{"formula": "Sb_6 cluster on Si(100)-(2×1) with H on both dimer atoms, one apiece", "case": "without surface reaction", "xc": "rev-vdW-DF2", "remark": "the same calculation in r2SCAN+rVV10 missed its lab check; rests on an intact structure that is metastable against reacting with the surface; the flat form isn't level", "energy of the non-flat (heaped or upright) geometry referenced to the flat-lying geometry [eV]": -1.94}
{"formula": "amorphous Ta2O5 with a surface OH density of 4.7 nm⁻²", "case": "C atom (bonded to 2 H, C and S) of intact adsorbed EtSH, adsorbed at an areal density of 0.79/nm²", "xc": "r2SCAN+rVV10", "remark": "one small patch, and a learned potential made the glass; the surface is metastable, as it has a lower form", "r(C-H) [angstrom]": 1.09, "internuclear distance of the carbon-carbon bond [angstrom]": 1.52, "r(C-S) [angstrom]": 1.83, "height h above the top non-H atom of the adsorbate-free slab [angstrom]": -0.5}
{"formula": "gaseous TeH(NHtBu)", "case": "name: (tert-butylamido)hydridotellurium", "xc": "G0W0@ωB97X-D3(BJ)//ωB97X-D3(BJ)", "remark": "not checked against measurements", "IE of occupied level 14, numbered from the top with degenerate levels merged [eV]": 22.4, "IE of occupied level 15, numbered from the top with degenerate levels merged [eV]": 24.3, "IE of occupied level 16, numbered from the top with degenerate levels merged [eV]": 27.5}
{"formula": "gallium vacancy near the interface of Si3N4 with the two polar faces of Al0.25Ga0.75N", "case": "3.2 Å deep in Al0.25Ga0.75N, measured from interface 1 (metal-polar (0001) face of Al0.25Ga0.75N against Si3N4), 4 N neighbours", "xc": "DFT-r2SCAN", "remark": "one site in one model; the same calculation in HSE06 missed its lab check", "effective U for charge state -1 [eV]": 0.32, "effective U for charge state -2 [eV]": 0.46}
{"formula": "diamond (carbon)", "case": "nearest-neighbor N(C)–Si(C) pair, charge -1, Cs symmetry, local vibrational mode: the highest of 2", "xc": "HSE06 at r2SCAN's lattice", "harm. freq. [1/cm]": 1476}
{"formula": "Pd adatom on MnP-structured PdSi(100) with Si termination", "case": "ideal bulk-truncated surface", "xc": "RPBE", "remark": "the same calculation in r2SCAN missed its lab check on pure metals' adatoms; its lowest form is Pd on Si's site plus Si adatom; a lower form of the defect may exist; may not be converged with the cell's size; another, rearranged cut of this plane is lower; this ideal face wouldn't be stable in equilibrium", "Em∥, migration barrier in the [010] direction [eV]": 0.43, "diffusion activation energy Q = E_f + Em along [010], stoichiometric crystal at 300 °C [eV]": 0.76, "ΔE_mig (∥ [010], relative to lowest metastable state on path) [eV]": 0.26}
{"formula": "V_O defect in amorphous InGaZnO4 with a low density of 5.24 g/cm³", "case": "simulation cell of 168 atoms, sample ID 2", "xc": "r2SCAN + transition-state theory", "remark": "a learned potential made the glass; not checked against measurements", "log10 of the diffusion pre-exponential factor D0 in cm²/s, charge state +2, 100 to 400 °C": -2.0}
{"formula": "α-quartz silicon(IV) oxide", "case": "nearest-neighbor S(O)–Sn(Si) pair, total magnetic moment 0 μB for q = +2 and 1 μB for q = +1, metastable configuration at q = +2", "xc": "HISS", "remark": "it has rearranged away from the named sites; one charge is never the lowest (negative U); a lower electronic state was found; one vibration describes it poorly; the carrier changes its orbital on the way; such barriers missed their lab check, and real ones can be far lower", "Marcus electron-capture barrier, q = +2 [eV]": 1.55, "classical thermal barrier for hole capture from the 1D configuration-coordinate model, starting charge state +1 [eV]": 1.16, "ΔEb for h⁺ capture (Marcus), initial charge state +1 [eV]": 0.40}
{"formula": "Hf(cyclo[CCHCHCHCH])CpCl adsorbed on Hf/N-terminated HfN(100)", "xc": "rev-vdW-DF2", "net atoms-in-molecules (AIM) charge of the adsorbate [e]": -0.94, "work-function difference between the surface with and without the adsorbate, one adsorbate per 1.54 nm² [eV]": 0.22, "highest-frequency harmonic mode of the adsorbate [1/cm]": 3157}
{"formula": "CoCl2(s)", "sg": "R-3m", "case": "etch reaction CoCl2(s) + Hdmae(g) → CoCl(dmae)(g) + HCl(g) (dmae = 2-dimethylaminoethoxide)", "xc": "rev-vdW-DF2//r2SCAN+rVV10", "remark": "only r2SCAN+rVV10 has a lab check's verdict; its electronic state is in doubt", "energy change of the overall reaction per etched atom [eV]": 1.75}
{"formula": "solid Ru(C11H19Si)2 (C11H19Si has SMILES CC1(C)C=C[C-]([Si](C)(C)C)C=C1)", "case": "molecular solid, space group: P21/c, formula units per primitive cell: 8, packing: hypothetical, from the Fe analog", "xc": "rev-vdW-DF2", "mean r(Ru–C) [angstrom]": 2.206, "shortest H···H contact between neighboring molecules [angstrom]": 2.04, "closest intermolecular C···H contact [angstrom]": 2.75, "shortest C···C contact between neighboring molecules [angstrom]": 3.56}
{"formula": "SiBCN glass (H atomic fraction 8%, model stoichiometry Si28B24N54C8H10)", "case": "one NO molecule, guest stationary in the most stable position of one cell, its centre 2.62 Å from the nearest atom of the empty glass, nearest guest–host pair O–H at 2.24 Å", "xc": "r2SCAN+rVV10", "remark": "the glass is a bond-switching model; the search can miss sites where the gas takes an electron or reacts; for the intact gas, which may also react with the glass; a structure isn't fully relaxed; another electronic state may be lower", "highest harmonic eigenfrequency of the guest with the glass immobilised [1/cm]": 1620, "ω_harm of the guest (2nd highest mode, fixed host) [1/cm]": 140, "3rd highest harmonic frequency of the guest (host atoms fixed) [1/cm]": 120, "4th highest guest harmonic frequency in the frozen-host approximation [1/cm]": 90, "5th highest guest harmonic frequency in the frozen-host approximation [1/cm]": 80}